{"compound": "hydroxylated monoclinic HfO2(-111), with 2.3 terminal OH and 2.3 bridging OH per nm²", "system": "band of the bend of OH bonded to two Hf (the highest in wavenumber of 4 such; one mode per cell) at the reacting site before the step (O)2HfCl2* + H2O → (O)2HfCl(OH)* + HCl (earlier: HfCl4 binds at O-H and loses Cl as HCl, then the grafted group loses Cl as HCl to another O-H), 1.3 nm² cell", "method": "PBEsol", "remark": "such values missed their lab check in r2SCAN+rVV10", "harmonic vibrational wavenumber ν̃ [cm⁻¹]": 1121}
{"compound": "elementary step Mo(NH)(OH)Cl* → Mo(NH)(OH)* + Cl* on β-Mo₂N(001) (Mo/N termination)", "method": "RPBE//rev-vdW-DF2", "remark": "this method puts whole depositions too far uphill", "reaction energy E_rxn, non-interacting separate adsorbates [eV]": -0.21}